DFT results

crystal; symmetry; method; remark; hole effective mass (harmonic mean over directions) [mₑ]
triclinic RbScZnBr3Cl3; P1, No. 1; r2SCAN+rVV10; doubtful; 2.110
cubic CaHg3F8; Pm-3m, No. 221; LDA; doubtful; 2.412
chalcopyrite ZnSiN2; -; r²SCAN; -; 1.182
monoclinic Na2SrBr4; C2/m, No. 12; GGA-PBEsol; doubtful; 2.643